| compound | space group | functional | result |
|---|---|---|---|
| Fr3Sr2F7 | I4/mmm, No. 139 | r2SCAN + spin-orbit coupling | valence spin splitting 0.00 meV; valence spin splitting coefficient α 0.00 eV Å; conduction spin splitting 0.00 meV; conduction spin splitting coefficient α 0.00 eV Å |
| Cs5GeAs3 | Pnma | r2SCAN + spin-orbit coupling | valence spin splitting 0.00 meV; valence spin splitting coefficient α 0.00 eV Å; conduction spin splitting 0.00 meV; conduction spin splitting coefficient α 0.00 eV Å |
| BaSnS3 | Pnma | r2SCAN + spin-orbit coupling | valence spin splitting 0.00 meV; valence spin splitting coefficient α 0.00 eV Å; conduction spin splitting 0.00 meV; conduction spin splitting coefficient α 0.00 eV Å |
| KIn(C2O4)2·4H2O | I4_1/a, No. 88 | r2SCAN + spin-orbit coupling | valence spin splitting 0.00 meV; valence spin splitting coefficient α 0.00 eV Å; conduction spin splitting 0.00 meV; conduction spin splitting coefficient α 0.00 eV Å |
| SrBi2O6 | P-31m, No. 162 | r2SCAN + spin-orbit coupling | valence spin splitting 0.00 meV; valence spin splitting coefficient α 0.00 eV Å; conduction spin splitting 0.00 meV; conduction spin splitting coefficient α 0.00 eV Å |
| KNaZnTe2 | C2/c | r2SCAN + spin-orbit coupling | valence spin splitting 0.00 meV; valence spin splitting coefficient α 0.00 eV Å; conduction spin splitting 0.00 meV; conduction spin splitting coefficient α 0.00 eV Å |
| C16H12FeO2Se | P-1 | r2SCAN + spin-orbit coupling | valence spin splitting 0.00 meV; valence spin splitting coefficient α 0.00 eV Å; conduction spin splitting 0.00 meV; conduction spin splitting coefficient α 0.00 eV Å |
| C20H12Cd3N2O12 | P-1, No. 2 | r2SCAN + spin-orbit coupling | valence spin splitting 0.00 meV; valence spin splitting coefficient α 0.00 eV Å; conduction spin splitting 0.00 meV; conduction spin splitting coefficient α 0.00 eV Å |
| CsSb4O6Br | P6/mmm, No. 191 | r2SCAN + spin-orbit coupling | valence spin splitting 0.00 meV; valence spin splitting coefficient α 0.00 eV Å; conduction spin splitting 0.00 meV; conduction spin splitting coefficient α 0.00 eV Å |
| ordered Ba0.5Ca0.5ScF5 | I4/mmm, No. 139 | r2SCAN + spin-orbit coupling | valence spin splitting 0.00 meV; valence spin splitting coefficient α 0.00 eV Å; conduction spin splitting 0.00 meV; conduction spin splitting coefficient α 0.00 eV Å |
| Hg2SiF8 | C2/m, No. 12 | r2SCAN + spin-orbit coupling | valence spin splitting 0.00 meV; valence spin splitting coefficient α 0.00 eV Å; conduction spin splitting 0.00 meV; conduction spin splitting coefficient α 0.00 eV Å |
| Rb2Zn2Si8O19 | C2, No. 5 | r2SCAN + spin-orbit coupling | valence spin splitting 4 meV; conduction spin splitting 0.00 meV |
| ordered Cs0.5Rb0.5NO3 | C2/c, No. 15 | r2SCAN + spin-orbit coupling | valence spin splitting 0.00 meV; valence spin splitting coefficient α 0.00 eV Å; conduction spin splitting 0.00 meV; conduction spin splitting coefficient α 0.00 eV Å |
| CaPbCr2O8 | P-3m1, No. 164 | r2SCAN + spin-orbit coupling | valence spin splitting 0.00 meV; valence spin splitting coefficient α 0.00 eV Å; conduction spin splitting 0.00 meV; conduction spin splitting coefficient α 0.00 eV Å |
| ordered In1.5Ga0.5O3 | Cmc2_1, No. 36 | r2SCAN + spin-orbit coupling | valence spin splitting 0.00 meV; conduction spin splitting 0.00 meV |
| PbB5O7F3 | Cmc21 | r2SCAN + spin-orbit coupling | valence spin splitting 0.00 meV; conduction spin splitting 57 meV; conduction spin splitting coefficient α 0.23 eV Å |
| In4SnSe7 | Pc, No. 7 | r2SCAN + spin-orbit coupling | valence spin splitting 3 meV; conduction spin splitting 0.00 meV; conduction spin splitting coefficient α 0.10 eV Å |
| NaTl2PaBr8 | P2/m | r2SCAN + spin-orbit coupling | valence spin splitting 0.00 meV; valence spin splitting coefficient α 0.00 eV Å; conduction spin splitting 0.00 meV; conduction spin splitting coefficient α 0.00 eV Å |
| Sn4SiTe6 | Cc, No. 9 | r2SCAN + spin-orbit coupling | valence spin splitting 77 meV; conduction spin splitting 100 meV |
| C5H6N2O4 | C2/c | r2SCAN + spin-orbit coupling | valence spin splitting 0.00 meV; valence spin splitting coefficient α 0.00 eV Å; conduction spin splitting 0.00 meV; conduction spin splitting coefficient α 0.00 eV Å |
| C12H10Li2N4O10 | P2_1/m, No. 11 | r2SCAN + spin-orbit coupling | valence spin splitting 0.00 meV; valence spin splitting coefficient α 0.00 eV Å; conduction spin splitting 0.00 meV; conduction spin splitting coefficient α 0.00 eV Å |
| MgSb2S4 | C2/m, No. 12 | r2SCAN + spin-orbit coupling | valence spin splitting 0.00 meV; valence spin splitting coefficient α 0.00 eV Å; conduction spin splitting 0.00 meV; conduction spin splitting coefficient α 0.00 eV Å |
| RbTlAgCl3 | P21/m | r2SCAN + spin-orbit coupling | valence spin splitting 0.00 meV; valence spin splitting coefficient α 0.00 eV Å; conduction spin splitting 0.00 meV; conduction spin splitting coefficient α 0.00 eV Å |
| LiBe2PH2 | P2_1/m, No. 11 | r2SCAN + spin-orbit coupling | valence spin splitting 0.00 meV; valence spin splitting coefficient α 0.00 eV Å; conduction spin splitting 0.00 meV; conduction spin splitting coefficient α 0.00 eV Å |